Computed values

We ran r2SCAN meta-GGA on Zr<sub>13</sub>In<sub>3</sub> (#38) and found that its mean Bader basin volume V<sub>Bader</sub> of Zr is 21.7 Å3 and its mean Bader basin volume V<sub>Bader</sub> of In is 27.8 Å3.
We ran r2SCAN+rVV10 on MnGe<sub>6</sub>Se<sub>8</sub> (#148) and found that its mean Bader basin volume V<sub>Bader</sub> of Mn is 10.8 Å3, its mean Bader basin volume V<sub>Bader</sub> of Ge is 20.6 Å3 and its mean Bader basin volume V<sub>Bader</sub> of Se is 29.1 Å3.
When Y<sub>6</sub>Se<sub>2</sub>S<sub>3</sub> (#166) is calculated with r2SCAN meta-GGA, the mean Bader basin volume V<sub>Bader</sub> of Y is 19.4 Å3, the mean Bader basin volume V<sub>Bader</sub> of Se is 30.9 Å3 and the mean Bader basin volume V<sub>Bader</sub> of S is 27.0 Å3.
When ScMgZr2O (P4/mmm) is calculated with r2SCAN meta-GGA, the mean Bader basin volume V<sub>Bader</sub> of Sc is 14.7 Å3, the mean Bader basin volume V<sub>Bader</sub> of Mg is 6.8 Å3, the mean Bader basin volume V<sub>Bader</sub> of Zr is 28.9 Å3 and the mean Bader basin volume V<sub>Bader</sub> of O is 11.1 Å3.
We ran r2SCAN+rVV10 on ordered Ba<sub>0.5</sub>Ca<sub>0.5</sub>Se (#194) and found that its mean Bader basin volume V<sub>Bader</sub> of Ba is 28.2 Å3, its mean Bader basin volume V<sub>Bader</sub> of Ca is 14.3 Å3 and its mean Bader basin volume V<sub>Bader</sub> of Se is 39.5 Å3.
We ran r2SCAN meta-GGA on AgAu6Zn4 (I-42m) and found that its mean Bader basin volume V<sub>Bader</sub> of Ag is 14.7 Å3, its mean Bader basin volume V<sub>Bader</sub> of Au is 21.3 Å3 and its mean Bader basin volume V<sub>Bader</sub> of Zn is 12.2 Å3.
When Cs<sub>8</sub>Au<sub>5</sub>At (#82) is calculated with r2SCAN meta-GGA, the mean Bader basin volume V<sub>Bader</sub> of Cs is 42.0 Å3, the mean Bader basin volume V<sub>Bader</sub> of Au is 52.9 Å3 and the mean Bader basin volume V<sub>Bader</sub> of At is 63.3 Å3.
We ran r2SCAN+rVV10 on Cs<sub>6</sub>PoCl<sub>4</sub> (#63) and found that its mean Bader basin volume V<sub>Bader</sub> of Cs is 41.7 Å3, its mean Bader basin volume V<sub>Bader</sub> of Po is 72.3 Å3 and its mean Bader basin volume V<sub>Bader</sub> of Cl is 39.3 Å3.
We ran r2SCAN+U on BiNiO(AsO<sub>4</sub>) (#2) and found that its mean Bader basin volume V<sub>Bader</sub> of Bi is 19.4 Å3, its mean Bader basin volume V<sub>Bader</sub> of Ni is 9.0 Å3, its mean Bader basin volume V<sub>Bader</sub> of As is 7.8 Å3 and its mean Bader basin volume V<sub>Bader</sub> of O is 13.7 Å3.
When BiSiTe<sub>3</sub> (#148) is calculated with r2SCAN+rVV10, the mean Bader basin volume V<sub>Bader</sub> of Bi is 27.1 Å3, the mean Bader basin volume V<sub>Bader</sub> of Si is 16.4 Å3 and the mean Bader basin volume V<sub>Bader</sub> of Te is 41.5 Å3.
We ran r2SCAN meta-GGA on TaNb<sub>14</sub>Ru (#123) and found that its mean Bader basin volume V<sub>Bader</sub> of Ta is 19.1 Å3, its mean Bader basin volume V<sub>Bader</sub> of Nb is 17.3 Å3 and its mean Bader basin volume V<sub>Bader</sub> of Ru is 20.9 Å3.
When Na4SnCl6 (Cmcm) is calculated with r2SCAN meta-GGA, the mean Bader basin volume V<sub>Bader</sub> of Na is 9.1 Å3, the mean Bader basin volume V<sub>Bader</sub> of Sn is 22.5 Å3 and the mean Bader basin volume V<sub>Bader</sub> of Cl is 33.3 Å3.